First-principles data

Task: estimate the DD-PBE0 on HSE06 geometries result for a Va_O-H_i pair in hexagonal lanthanum oxide (charge -2, spin 3/2, on the O site with 4 La at a mean 2.39 Å, about C3v symmetry, nucleus: O with 4 La at 2.31 to 2.46 Å, 2.41 Å from the atom with the most spin, mean of 3 alike) (remark: the ground state is unsure; the sign means little, as η is near 1).
Answer: ¹⁷O C_Q 1.17 MHz

Task: estimate the r²SCAN on HSE06 geometries result for vanadium at the Ga position in InGaZnO4 (IGZO) (space group P2/m, #10) (Ga and Zn ordered in rows, charge +1, spin 1/2, about Cs symmetry, nucleus: O with 1 V at 1.86 Å, 1 Ga at 1.93 Å and 1 Zn at 2.04 Å, 1.86 Å from the atom with the most spin, mean of 2 alike).
Answer: ¹⁷O C_Q 5.04 MHz and net spin within the atom's Voronoi cell 0.021 electrons

Q: What does HSE06 give for a F_O-N_i pair in monoclinic hafnium oxide (space group P2_1/c, #14) (charge +1, spin 1/2, on the O site with 3 Hf at a mean 2.08 Å, about C1 symmetry, nucleus: O with 3 Hf at 2.04 to 2.14 Å, 2.5 Å from the atom with the most spin) (remark: this charge is never the stable one; the sign means little, as η is near 1)?
A: The ¹⁷O C_Q is 0.91 MHz and the η_EFG is 0.93.

Task: estimate the PBEsol on HSE06 geometries result for a N_O-N_O pair in ZnO (zinc oxide) (charge +1, spin 1/2, about C1 symmetry, nucleus: O with 4 Zn at 1.92 to 1.98 Å, 3.82 Å from the atom with the most spin) (remark: this charge is never the stable one; the sign means little, as η is near 1).
Answer: ¹⁷O C_Q 0.80 MHz

Q: What does r²SCAN on HSE06 geometries give for Ti on Zr's site in monoclinic ZrO2 (space group P21/c) (charge +2, spin 1, about C1 symmetry, nucleus: O with 3 Zr at 2.02 to 2.24 Å, 2.73 Å from the atom with the most spin) (remark: a lower, rearranged state exists)?
A: The ¹⁷O C_Q is -0.78 MHz and the net spin within the atom's Voronoi cell is 0.086 electrons.

Task: estimate the DD-PBE0 on HSE06 geometries result for the Va_O defect in rutile titanium dioxide (space group P4_2/mnm, #136) (charge +1, spin 1/2, about Cs symmetry, nucleus: O with 3 Ti at 1.87 to 1.99 Å, 1.99 Å from the atom with the most spin) (remark: the defect's images may have set the spin's place; its structure isn't quite that of the measured centre; the sign means little, as η is near 1).
Answer: ¹⁷O C_Q 1.05 MHz

Task: estimate the r²SCAN on HSE06 geometries result for a Va_O-Va_Si pair in α-quartz silica (charge -1, spin 1/2, about C1 symmetry, nucleus: O with 1 Si at 1.60 Å, 2.43 Å from the atom with the most spin).
Answer: ¹⁷O C_Q -7.22 MHz and net spin within the atom's Voronoi cell 0.467 electrons

Q: What does r²SCAN on HSE06 geometries give for the P_Al defect in alpha-alumina (space group R-3c, #167) (charge +1, spin 1/2, about C3 symmetry, nucleus: O with 1 P at 1.64 Å and 3 Al at 1.94 to 2.16 Å, 1.64 Å from the atom with the most spin, mean of 3 alike) (remark: this charge is never the stable one)?
A: The ¹⁷O C_Q is -5.99 MHz and the net spin within the atom's Voronoi cell is 0.051 electrons.

Task: estimate the PBEsol on HSE06 geometries result for a Mg_In-Va_In pair in bixbyite indium oxide (space group Ia-3, #206) (charge -1, spin 1/2, on the In site with 6 O at a mean 2.18 Å and the In site with 6 O at a mean 2.19 Å, about C1 symmetry, nucleus: O with 1 O at 1.31 Å and 1 In at 2.47 Å, with the most spin) (remark: the sign means little, as η is near 1).
Answer: ¹⁷O C_Q 13.5 MHz

Q: What does PBEsol on HSE06 geometries give for F on O's site in HfSiO4 (space group I41/amd) (charge 0, spin 1/2, about Cs symmetry, nucleus: O with 1 Si at 1.61 Å and 2 Hf at 2.17 Å, 1.61 Å from the atom with the most spin) (remark: this charge is never the stable one; the sign means little, as η is near 1)?
A: The ¹⁷O C_Q is 2.51 MHz.

Q: What does r²SCAN on HSE06 geometries give for the Ti_Hf defect in HfZrO4 (HZO) (space group Pc, #7) (polar orthorhombic phase, Hf and Zr in alternate (001) planes, charge +1, spin 1/2, about C1 symmetry, nucleus: O with 1 Hf at 2.13 Å, 1 Ti at 2.14 Å, 1 O at 2.29 Å and 1 Zr at 2.29 Å, with the most spin) (remark: a lower, rearranged state exists)?
A: The ¹⁷O C_Q is -8.16 MHz and the net spin within the atom's Voronoi cell is 0.549 electrons.

Task: estimate the PBEsol on HSE06 geometries result for the Na_Ga defect in β-gallium oxide (space group C2/m, #12) (charge -1, spin 1/2, on the Ga site with 6 O at a mean 2.00 Å, about C1 symmetry, nucleus: O with 2 Ga at 1.77 to 1.78 Å and 1 Na at 2.11 Å, 3.18 Å from the atom with the most spin) (remark: the sign means little, as η is near 1).
Answer: ¹⁷O C_Q -4.27 MHz

Q: What does r²SCAN on HSE06 geometries give for a N_O-Va_O pair in tetragonal germanium dioxide (charge +2, spin 1/2, about C2v symmetry, nucleus: O with 3 Ge at 1.87 to 1.93 Å, 2.77 Å from the atom with the most spin, mean of 4 alike)?
A: The ¹⁷O C_Q is 7.41 MHz and the net spin within the atom's Voronoi cell is 0.009 electrons.

Q: What does r²SCAN on HSE06 geometries give for an O_N-H_i pair in Si2N2O (disilicon dinitride oxide) (space group Cmc2_1, #36) (charge -1, spin 1/2, about C1 symmetry, nucleus: O with 2 Si at 1.66 to 1.76 Å, 1.76 Å from the atom with the most spin) (remark: this charge is never the stable one)?
A: The ¹⁷O C_Q is 3.34 MHz and the net spin within the atom's Voronoi cell is 0.192 electrons.

Task: estimate the DD-PBE0 on HSE06 geometries result for the Va_O defect in zircon (ZrSiO4) (charge -1, spin 1/2, about Cs symmetry, nucleus: O with 1 Si at 1.63 Å and 2 Zr at 2.14 to 2.26 Å, 3.98 Å from the atom with the most spin, mean of 2 alike) (remark: the sign means little, as η is near 1).
Answer: ¹⁷O C_Q -2.70 MHz